DFT results

DFT-r2SCAN gives Rb₂Pd₃S₄ (rubidium palladium sulfide) [Fmmm, #69] an E_f of -0.86 eV/atom.
r²SCAN+rVV10 gives C₁₂H₈O₁₄Sr₂ [P1̄, #2] an E_f of -1.18 eV/atom.
r²SCAN+rVV10 predicts that Ba₂SrS₃ (barium strontium sulfide) [P3̄m1, #164] has an E_f of -2.45 eV/atom.
DFT-r2SCAN gives NdCuSe₂ (neodymium copper selenide) [P2₁/c, #14] an E_f of -1.45 eV/atom.
DFT-r2SCAN gives Ba(XeF₂)₅(AsF₆)₂ [Fmmm, #69] an E_f of -1.69 eV/atom.
r²SCAN+rVV10 gives ordered Sr₀.₃₇₅Ca₀.₆₂₅Te [R3̄m, #166] an E_f of -1.96 eV/atom.
r²SCAN+U gives Sr2NbVO6 [I4/m] an E_f of -3.18 eV/atom.
r²SCAN+U predicts that Fe(BF₄)F [C2/c, #15] has an E_f of -2.85 eV/atom.
r²SCAN+rVV10 gives Bi₂ZnO₄ (bismuth zinc oxide) [C2/m, #12] an E_f of -1.38 eV/atom.
DFT-r2SCAN gives KBPO₄F [Cc, #9] an E_f of -2.67 eV/atom.
DFT-r2SCAN predicts that CaMgP2O7 [P-1] has an E_f of -2.89 eV/atom.
DFT-r2SCAN predicts that Ba₂AlRuO₆ (barium aluminum ruthenium oxide) [Fm3̄m, #225] has an E_f of -2.53 eV/atom.
r²SCAN+rVV10 predicts that tin sesquiselenide (Sn₂Se₃) [P3̄m1, #164] has an E_f of -0.43 eV/atom.
r²SCAN+rVV10 predicts that SrYAgTe₃ (strontium yttrium silver telluride) [Cmcm, #63] has an E_f of -1.42 eV/atom.
r²SCAN+rVV10 gives In₃Te₂Se [I4/mmm, #139] an E_f of -0.43 eV/atom.
DFT-r2SCAN predicts that LaRh₂P₂ (lanthanum rhodium phosphide) [P4/nmm, #129] has an E_f of -1.23 eV/atom.